Simulation summary

formula  space group  case  functional  remark  result
CuBe  Pm-3m  decohesion between adjacent (211) planes, interlayer spacing 1.09 Å at the cut, mixed Cu/Be termination on both faces  DFT-r2SCAN  -  cohesive stress at a rigid separation of 1.4 Å 18.4 GPa; cohesive stress at a rigid separation of 1.9 Å 10.5 GPa; cohesive stress at a rigid separation of 2.6 Å 4.03 GPa; cohesive stress at a rigid separation of 3.6 Å 1.06 GPa
Mg (magnesium metal)  P63/mmc  decohesion between adjacent (11-20) planes, interlayer spacing 1.59 Å at the cleavage plane  DFT-r2SCAN  -  cohesive stress at a rigid separation of 1.4 Å 6.66 GPa; cohesive stress at a rigid separation of 1.9 Å 4.54 GPa; cohesive stress at a rigid separation of 2.6 Å 2.34 GPa; cohesive stress at a rigid separation of 3.6 Å 0.88 GPa
BaTiO3 (BTO)  P4mm  decohesion between adjacent (110) planes, tetragonal perovskite, cut through one atomic plane with its atoms divided between the two faces, O-terminated on both  DFT-r2SCAN  in r2SCAN the structure is unstable, or nearly so, even before it's strained; this cut was chosen for its relaxed work, and a flat one may break fewer bonds  cohesive stress at a rigid separation of 0.15 Å 16.0 GPa; cohesive stress at a rigid separation of 0.3 Å 24.7 GPa; cohesive stress at a rigid separation of 0.45 Å 28.4 GPa; cohesive stress at a rigid separation of 0.55 Å 28.9 GPa; cohesive stress at a rigid separation of 0.6 Å 28.8 GPa; cohesive stress at a rigid separation of 0.8 Å 26.9 GPa
Bi2O2Se  I4/mmm  cleavage on the (101) plane, anti-ThCr2Si2-type structure, cut between atomic planes 1.10 Å apart, with Bi outermost on both sides  DFT-r2SCAN  -  cohesive stress at a rigid separation of 0.15 Å 5.32 GPa; cohesive stress at a rigid separation of 0.3 Å 8.43 GPa; cohesive stress at a rigid separation of 0.45 Å 9.93 GPa; cohesive stress at a rigid separation of 0.6 Å 10.3 GPa; cohesive stress at a rigid separation of 0.8 Å 9.87 GPa; cohesive stress at a rigid separation of 1.05 Å 8.52 GPa